Simulation summary

- ScBr3 + GeH2 → Sc(GeH2Br)Br2 (insertion, gas phase): ωB97X-D3(BJ) (remark: the bond is only partly broken in the product) ΔS of reaction at 1 bar and 298 K -150.1 J/(mol K), zero-point vibrational energy contribution to the heat of reaction 12.6 kJ/mol
- the gas-phase reaction Y(Me-amd)3 + H2O → Y(OH)(Me-amd)2 + HMe-amd, Me-amd: N,N'-dimethylacetamidinato: PBE0-D3(BJ) (remark: not checked against measurements) reaction entropy ΔS_r (298 K, 1 bar) 40 J/(mol K)
- the gas-phase ligand exchange Cu(dmap)2 + BCl3 → Cu(dmap)Cl + BCl2OCH(CH2N(CH3)2)(CH3), dmap: 1-dimethylamino-2-propoxide: ωB97X-D3(BJ) ΔS of reaction at 1 bar and 298 K 16.4 J/(mol K), zero-point vibrational energy contribution to the heat of reaction 8.9 kJ/mol
- the gas-phase reaction MoH2Cp2 + C6H5OH → MoH2(OC6H5)Cp + CpH, second reactant: a molecular model of a phenolic hydroxyl; surface modeled: an oxidised carbon mask, or a resist: ωB97X-D3(BJ) ΔS of reaction at 1 bar and 298 K 32.0 J/(mol K), zero-point vibrational energy contribution to the heat of reaction -8.2 kJ/mol
- gas-phase oxidative addition MoHCp(CO)2 + HI → MoH2CpI(CO)2: ωB97X-D3(BJ) ΔS of reaction at 1 bar and 298 K -151.2 J/(mol K), zero-point vibrational energy contribution to the heat of reaction 11.6 kJ/mol
- Hf(CH3O)4 + CH3SH → Hf(CH3O)3(CH3S) + CH3OH (gas-phase protonolysis): ωB97X-D3(BJ) ΔS of reaction at 1 bar and 298 K 10.2 J/(mol K), zero-point vibrational energy contribution to the heat of reaction 7.7 kJ/mol
- oxidative addition reaction W(CO)5 + HF → WHF(CO)5 in the gas phase: ωB97X-D3(BJ) (remark: the path may end in a higher isomer of the product) ΔS of reaction at 1 bar and 298 K -126.7 J/(mol K), zero-point vibrational energy contribution to the heat of reaction -0.3 kJ/mol
- the gas-phase protolysis Nb(N(CH3)2)5 + H2O2 → Nb(N(CH3)2)4(OOH) + HN(CH3)2: ωB97X-D3(BJ) ΔS of reaction at 1 bar and 298 K 20.7 J/(mol K), zero-point vibrational energy contribution to the heat of reaction 3.1 kJ/mol
- Nb(CH3)3Cl2 + N2H4 → Nb(NH2NH)(CH3)2Cl2 + CH4 (gas-phase protonolysis): ωB97X-D3(BJ) ΔS of reaction at 1 bar and 298 K -36.6 J/(mol K), zero-point vibrational energy contribution to the heat of reaction 3.5 kJ/mol
- gas-phase addition reaction Rh[MeC(NMe)2](CO)2 + H2S → RhH[MeC(NMe)2](SH)(CO)2, Me-amd: N,N'-dimethylacetamidinate: ωB97X-D3(BJ) (remark: a species has a lower, rearranged form) ΔS of reaction at 1 bar and 298 K -153.7 J/(mol K), zero-point vibrational energy contribution to the heat of reaction 8.7 kJ/mol
- GaH2(C2H5) + BH3 → GaH3 + BH2CH2CH3 (gas-phase ligand exchange): ωB97X-D3(BJ) ΔS of reaction at 1 bar and 298 K 5.0 J/(mol K), zero-point vibrational energy contribution to the heat of reaction -0.6 kJ/mol
- the gas-phase protolysis MoCl3I2 + HI → MoCl2I3 + HCl: ωB97X-D3(BJ) ΔS of reaction at 1 bar and 298 K 2.4 J/(mol K), zero-point vibrational energy contribution to the heat of reaction 2.0 kJ/mol